ωB97M-V/SMD//B3LYP-D4 run on the third intermediate in the aqueous cleavage of the Si-N bond of Si(NH2)F2-N(SiH3)2 (a cluster model of silicon nitride) by water (helped by H3PO4), 3 further explicit waters, etchant at 1 mol/L, associative path; at this point: adduct finished: Wiberg bond index of the Si–N bond to the leaving group = 0.62, intrinsic atomic orbital partial charge on the central silicon atom = 1.85 e, IAO charge on the leaving N = -1.33 e
HSE06 on r²SCAN geometries run on amorphous InGaZnO4 (cooled at 270 K/ps), O atom (bonded to 2 In and 1 Ga at 1.90 to 2.42 Å), defect-free, quenched sample 3 (remark: such values missed their lab check; a learned potential made the glass; the sign means little, as η is near 1) finished: ¹⁷O quadrupole coupling constant (C_Q) = -4.07 MHz
HSE06 run on Si, Pd on a lattice site, charge -1, spin 1/2, about C1 symmetry, nucleus: Si with 4 Si at 2.35 to 2.36 Å, 6.0 Å from the atom with the most spin (remark: not the lowest state that a search found; the ground state is unsure) finished: integrated spin magnetization in the atom's Voronoi volume = 0.031 electrons, Ns↑ − Ns↓ in the atom's PAW sphere = 0.003 electrons, atomic p spin population ρp (PAW sphere) = 0.012 electrons, d contribution to the site's PAW-sphere spin magnetisation = 0.001 electrons
HSE06 run on α-Al2O3 (R-3c), Rh on Al's site, net spin 2 μB at charge -2 and 1 μB at charge -3 (remark: one charge is never the lowest (negative U); one vibration describes it poorly; such barriers missed their lab check, and real ones can be far lower) finished: classical electron-capture energy barrier from the crossing of the configuration-coordinate curves, initial charge -2 = 1.00 eV
LAK run on Ti2Be17 (R-3m), r2SCAN structure finished: ρλ along the a axis at constant λ = 17.3 ×10⁻¹⁶ Ω m², ρλ along the c axis at constant λ = 18.1 ×10⁻¹⁶ Ω m², ratio λ/⟨σ⟩ of mean free path to direction-averaged conductivity (constant λ) = 17.6 ×10⁻¹⁶ Ω m²
r²SCAN+rVV10 with spin–orbit coupling run on single-atom Cl adsorbate on free-standing puckered GeS monolayer (remark: one charge is never the lowest in HSE06 (negative U); such values missed their lab check) finished: (+/0) charge transition level above the VBM = 0.72 eV, (+/0) charge transition level below the CBM = 1.24 eV, ε(+1/0) vs. vacuum = -4.62 eV, (0/-) charge transition level above the VBM = 0.80 eV, (0/-) charge transition level below the CBM = 1.15 eV, ε(0/-1) vs. vacuum = -4.53 eV
ωB97M-V without VV10//ωB97X-D3(BJ) run on gaseous In(OEt)3, name: triethoxoindium finished: dipole moment = 0.14 D
r²SCAN-D4//ωB97X-D3(BJ) run on gas-phase electron-impact dissociative ionization SrF + e⁻ → Sr⁺ + F + 2e⁻ (remark: not checked against measurements) finished: thermodynamic energy threshold E_thr at 0 K = 11.30 eV